With HSE06 hybrid DFT, we obtain for a neutral cadmium-site vacancy in CdZn₃Se₂Te₂ (Pmm2, no. 25) (periodic cell with 32 atoms) (remark: doubtful: the k-points may have missed a band edge, or a crossing of bands) a computed energy gap between occupied and unoccupied states of 0.703 eV.